r²SCAN predicts that Al2 Ga1 Pt3 Zr3 [Amm2, #38] (remark: doubtful: it relaxed to a cell whose proportions differ from the given one's by over 8%) has a density of states within about 0.4 eV of the Fermi energy of 0.549 states/eV per atom and a ΔH_mix relative to ZrPtGa (P-62m) and ZrPtAl (P-62m) of 1.290 meV per atom. HISS predicts that Ge2 Y1 [Fddd, #70] has a density of states within about 0.4 eV of the Fermi energy of 0.295 states/eV per atom.